Compound & Space group & Case & Method & Calculated energy of the lowest unoccupied state relative to the highest occupied state [eV] \\
\hline
ordered MoSSe$_{0.75}$Te$_{0.25}$ & P3m1 & v$_{Mo}$[0] (site 3 of 4), supercell of 36 atoms & LDA & 0.000 \\